First-principles data

Compound, Space group, Case, experimental value, Method, Result
trigonal Mg3Be8Al6Ge2N16, P-3m1, -, -, "r2SCAN, without spin-orbit coupling", electron effective mass m* 0.39 m_0
monoclinic Sc2Hf2GeSe8, C2/m, -, -, r²SCAN, average volume per atom 26 A^3/atom
monoclinic CoBi3, P21/c, -, -, r²SCAN, largest site-resolved magnetic moment 0.71 Bohr magnetons; μ_0M_s 0.00 T; spin polarization ratio at the Fermi energy (absolute value) 0.00 %; E(lowest non-FM order) − E(FM) -13 meV per magnetic atom
triclinic Ni3Al9O16, P1, -, -, r²SCAN, calculated E_g 0.6 eV
triclinic YMo3O6, P-1, -, -, r²SCAN, bulk modulus K 169 GPa
orthorhombic Ir3CuSn4, Pmn21, -, -, r²SCAN, ΔE_f -0.2 eV/atom
(10-14)-oriented rhombohedral Sb7Te surface, R3m, -, -, r2SCAN+D4, E_surf 0.3 J/m²
Sr4W3S7, Fm-3m, (100) surface, -, r²SCAN, E_surf 0.4 J/m²
tetragonal LaGa6, P4/nbm, -, -, r²SCAN, ρ 6.50 g cm⁻³; energy relative to the most stable decomposition products 15 meV atom⁻¹; crystal binding energy relative to isolated atoms 3.40 eV/atom; density of states at the Fermi level 0.17 per eV per atom
Lu2HfSnS6, Pm, -, -, r2SCAN+rVV10, ρ 6.16 g cm⁻³; crystal binding energy relative to isolated atoms 5.50 eV/atom
TlAgMgCdSe4, Pc, (010) surface, -, r²SCAN, ionization potential (IP) 6.0 eV
tetragonal Be4PaN4, I41/amd, -, -, HSE06, calculated direct gap E_g^dir 0.57 eV
monoclinic AgMgZnAlTe4, Pc, -, -, HSE06, calculated E_g 2.5 eV
orthorhombic CaNiSb, Pnma, -, -, r²SCAN, average volume per atom 21 A^3/atom
rhombohedral LaY2O3(OH)Se, R-3m, -, -, optB86b-vdW, ρ 5.42 g cm⁻³; energy relative to the most stable decomposition products 44 meV atom⁻¹
tetragonal Cu2CdSiS4, I-4, -, "Cu2CdSiS4 (orthorhombic, Pmn21): band gap 2.45 eV", HSE06, calculated direct gap E_g^dir 2.59 eV; calculated band gap with SOC 2.57 eV